Computed values

L21 GeMnPd₂, +3% biaxial strain in (001), no Poisson relaxation / PBEsol / near-Fermi-level density of states (DOS, window half-width ≈ 0.2 eV): 0.544 states/eV per atom / average Fermi velocity: 5.393 10⁵ m/s / spin polarisation of the electronic states near the Fermi level: -2.61 % / maximum spin magnetic moment on a single atom: 3.866 Bohr magnetons / energy difference ΔE with respect to the unstrained lattice: 23.40 meV atom⁻¹ / average in-plane stress (tensile positive): 8.292 GPa
cubic In₄SSe₃ (space group Pm3̄m), +3% axial strain in the [111] direction / PBEsol (remark: doubtful) / energy difference ΔE with respect to the unstrained lattice: 1.803 meV atom⁻¹
tetragonal CdPtSeTe (space group P4/mmm) / optB88-vdW / near-Fermi-level density of states (DOS, window half-width ≈ 0.2 eV): 0.396 states/eV per atom / average Fermi velocity: 8.775 10⁵ m/s
trigonal BiMg₃Sb (space group P3m1), (0001)-plane biaxial strain: +1.6% / r2SCAN / energy difference ΔE with respect to the unstrained lattice: 4.302 meV atom⁻¹ / average in-plane stress (tensile positive): 1.544 GPa
AlTaO4 (space group Pbcn), +1% biaxial strain in the (010) plane, other dimensions held / PET-MAD-S 1.6 (machine-learned potential) / energy difference ΔE with respect to the unstrained lattice: 3.573 meV atom⁻¹ / average in-plane stress (tensile positive): 5.608 GPa
cubic Ag₃Sn (space group Pm3̄m), cell parameters taken from Pt₃Sn / PBEsol / near-Fermi-level density of states (DOS, window half-width ≈ 0.2 eV): 0.262 states/eV per atom / average Fermi velocity: 12.41 10⁵ m/s
Ag2CdTl (space group Pmm2) / PET-MAD-S 1.6 (machine-learned potential) (remark: without LO-TO splitting) / highest-frequency Γ mode without LO–TO splitting: 135 cm-1
tetragonal Br₆Cs₂LiSb (space group P4/mmm) / PET-OMat-S (machine-learned potential) / V/N: 37.5 A^3/atom
orthorhombic Co₂Ge (space group Pnma) / LDA / calculated bandgap energy: 0.00 eV [measured: Co2Ge (hexagonal, P63/mmc): band gap 0 eV (metallic, no gap)]
rhombohedral Al₄Ga₃P₇ (space group R3m), 29% unlike-species pairs, R3m ordering / MACE-MPA-0 (machine-learned potential) / energy relative to the R3m ordering with 43% unlike pairs: -1.393 meV atom⁻¹
tetragonal O₃PbTi (space group P4mm) / HSE06 / calculated bandgap energy: 2.75 eV
vacancy-ordered double perovskite Cl₆Cs₂Ti / PW91 / minimum optical phonon frequency ω_min at the Γ point (imaginary modes negative): 38.14 cm-1